We ran r2SCAN+rVV10 on Na₂UPu₂S₆ in C2/m, no. 12 and found that its 3p orbital population per S atom (occupied states) is 4.6 and its barycentre of the filled part of the S 3p band referenced to the valence band edge E_v is -3.24 eV.

We ran r2SCAN+rVV10 on BaCdI₄ in I4₁/amd, no. 141 and found that its calculated minimum direct band gap is 3.16 eV and its calculated band gap including spin-orbit coupling is 2.88 eV.